Computed values

Q: What does r²SCAN+D3(BJ) give for HfSSe in P3m1 (-0.8% biaxial strain in the (0001) plane)?
A: The calculated E_gap is 0.52 eV.

Q: What does GGA-PBEsol give for Ag2SrSe2 in I4/mmm, tetragonal (remark: doubtful)?
A: The relative permittivity εr (electronic contribution, averaged over directions) is 11.11 and the polarization-averaged long-wavelength refractive index is 3.332.

Q: What does GGA-PBEsol give for Nb2TiYGe2 in P4mm, tetragonal?
A: The electronic density of states near the Fermi level (within about 0.2 eV) is 0.820 states/eV per atom, the ħω_p (directional average) is 3.360 eV, the free-carrier plasma energy in the ab plane is 3.535 eV, the Drude plasma frequency for light polarized along c is 2.981 eV, the directionally averaged resistivity–mean free path product is 15.38 10⁻¹⁶ Ω m² and the bulk resistivity × MFP, basal plane is 13.84 10⁻¹⁶ Ω m².

Q: What does HISS+SOC give for In3CuLa4 in Pmm2, orthorhombic (+1% uniaxial strain along [010], other dimensions held)?
A: The calculated E_gap is 0.00 eV.

Task: estimate the r²SCAN+D3(BJ) result for Mo3SnS7Te in P3m1 (remark: without LO-TO splitting).
Answer: highest Γ-point phonon frequency 448 cm⁻¹

Task: estimate the GGA-PBEsol result for hexagonal Ga2S3 (+2% biaxial strain in the (0001) plane, other dimensions held).
Answer: ε(0) 10.3
Experimentally, unstrained Ga2S3 (γ, F-43m) has a static permittivity of 7.5 (298 K, infrared reflectivity).

Q: What does SCAN+rVV10 give for BiAsSeTe2 in R-3m, rhombohedral?
A: The calculated E_gap is 0.28 eV.

Task: estimate the LDA result for ZnLi4N2 in R-3m, rhombohedral.
Answer: hole effective mass mh* harmonically averaged over directions 1.129 m₀

Task: estimate the GGA-PBEsol result for Co4Pt5 in I4/mmm.
Answer: cell volume per atom 13.2 Å³ per atom

Task: estimate the r²SCAN result for Ti2SiGeO8 in I-4m2, tetragonal (on the lattice of Sn2SiGeO8).
Answer: calculated E_gap 2.62 eV

Q: What does LDA give for PbSi3 in P-4m2?
A: The calculated E_gap is 0.00 eV.

Q: What does r²SCAN give for SnAg2Ba2As in P-6m2, hexagonal?
A: The ρ0λ along c is 366.2 10⁻¹⁶ Ω m².

Q: What does HSE06 give for Ga3SbAs2 in I-4m2?
A: The cell volume per atom is 24.9 Å³ per atom.

Q: What does GGA-PBEsol give for CdHg4Se2Te3 in Imm2, orthorhombic?
A: The E_form is -0.22 eV per atom.

Q: What does SevenNet-l3i5 (machine-learned potential) give for Ag2KCsO4 in C2, monoclinic (-3% biaxial strain in the (001) plane, other dimensions held)?
A: The elastic strain energy is 7.234 meV atom⁻¹ and the mean in-plane stress σ∥ (positive = tensile) is -1.757 GPa.

Task: estimate the HSE06 result for In3MgBa in I-4m2, tetragonal (+1% biaxial strain in the (001) plane).
Answer: calculated E_gap 0.00 eV

Task: estimate the HSE06 result for AlCu2 in P21/m, monoclinic.
Answer: E_form -0.19 eV per atom
As measured, AlCu2 (phase not stated) has a formation enthalpy of -16.5 kcal/mol (298 K).

Task: estimate the r²SCAN result for Zn3S2Se in P-4m2, tetragonal.
Answer: lowest zone-centre optic mode frequency (negative when imaginary) 54.89 cm⁻¹, lattice thermal conductivity (κxx + κyy + κzz)/3 at 300 K 15.83 W/mK, lattice thermal conductivity κ⊥ (normal to c) at 300 K 16.82 W/mK, lattice thermal conductivity κL along c at 300 K 13.85 W/mK and mean phonon thermal conductivity κph at 300 K, excluding phonon-isotope scattering 16.57 W/mK

Q: What does GGA-PBEsol give for ZnCr6Si in P4/mmm, tetragonal (remark: doubtful)?
A: The transverse elastic wave velocity in the polycrystal is 3.310 km s⁻¹ and the Debye temperature from elastic constants is 481.8 K.

Q: What does PET-OMat-S (machine-learned potential) give for FeCa2O3 in Immm, orthorhombic?
A: The K0 is 87 GPa.

Task: estimate the GGA-PBEsol result for Cu2HfSc2 in P-3m1, trigonal.
Answer: VRH Poisson's ratio 0.355, longitudinal sound speed in the polycrystalline material 4.280 km s⁻¹, transverse elastic wave velocity in the polycrystal 2.028 km s⁻¹ and Debye temperature from elastic constants 255.5 K

Task: estimate the rigid-ion Morse (force field) result for cuprite (Cu2O) (+3% shear strain between [110] and [001]).
Answer: lowest zone-centre optic mode frequency (negative when imaginary) -37.69 cm⁻¹

Q: What does PBEsol+DMFT give for Ru in R-3m, rhombohedral?
A: The highest long-lived on-site d-electron moment in the paramagnetic (PM) phase is 0.115 μB, the maximum short-time (τ = 0) d-shell moment is 1.589 μB and the quasiparticle mass enhancement is 1.191.

Q: What does MEAM (force field) give for PtNi4 in I4/m (-4.5% uniaxial strain along [110])?
A: The cell volume per atom is 11.6 Å³ per atom.